Q: What does MS-B86bl give for ordered MgS<sub>0.2</sub>Te<sub>0.8</sub> in R3m (remark: doubtful: it includes the strain energy of another functional's geometry)?
A: The formation energy is -1.0 eV/atom.

Q: What does DFT (PBEsol) give for BaCs<sub>2</sub>Mg<sub>2</sub>S<sub>4</sub> in C2/m (remark: doubtful)?
A: The directional harmonic mean hole mass ⟨1/m<sub>h</sub>*⟩⁻¹ is 1.263 m0.

Task: estimate the rMS-RPBEl result for GaMg<sub>3</sub>Sr<sub>2</sub> in R-3m.
Answer: D(E) averaged from about 0.4 eV below to about 0.4 eV above E<sub>F</sub> 0.676 states/eV per atom

Q: What does DFT (PBEsol) give for K<sub>6</sub>O<sub>2</sub>Te in P-31m?
A: The K<sub>0</sub> is 15 GPa.

Task: estimate the HSE06 hybrid DFT result for rhombohedral AlBiO<sub>3</sub> in R3c.
Answer: calculated band-gap energy 4.1 eV

Task: estimate the PET-MAD-S 1.6 (machine-learned potential) result for AlB<sub>2</sub>P<sub>2</sub>Sb in P3m1 (remark: without LO-TO splitting).
Answer: top zone-centre optical mode 721 cm⁻¹

Q: What does PBEsol+D3 give for CaCuAs in P63/mmc?
A: The formation energy is -0.8 eV/atom.

When unstrained Mo3Pt (A15, Pm-3n) is measured, the band gap is 0 eV (a metal, no gap).
Task: estimate the PBEsol+DMFT result for Mo<sub>3</sub>Pt in Pm-3n (lattice fixed to that of Nb<sub>3</sub>Pt).
Answer: calculated band-gap energy 0.0 eV

Q: What does r2SCAN meta-GGA give for CMoNTa in R3m?
A: The D(E) averaged from about 0.2 eV below to about 0.2 eV above E<sub>F</sub> is 0.346 states/eV per atom, the average band velocity magnitude at E<sub>F</sub> is 5.784 10⁵ m/s, the Drude plasma energy ħω_p averaged over directions is 5.577 eV, the unscreened plasma energy in the basal plane is 6.602 eV, the unscreened plasma frequency along c is 2.472 eV and the orientationally averaged ρλ figure of merit is 10.07 10⁻¹⁶ Ω m².

Task: estimate the SevenNet-0 (machine-learned potential) result for MoSi<sub>2</sub>Ti in Pmn2<sub>1</sub>.
Answer: lowest q = 0 optical phonon frequency ν<sub>opt</sub> (minus sign if imaginary) 94.63 cm⁻¹

Q: What does PET-OMat-S (machine-learned potential) give for L12 NbRh<sub>3</sub> (+3% (110) biaxial strain)?
A: The strain energy is 38.36 meV/atom and the mean biaxial stress (tension positive) is 13.18 GPa.

Task: estimate the PET-MAD-S 1.6 (machine-learned potential) result for Zr3HfCN3 in Amm2.
Answer: lowest q = 0 optical phonon frequency ν<sub>opt</sub> (minus sign if imaginary) 121.9 cm⁻¹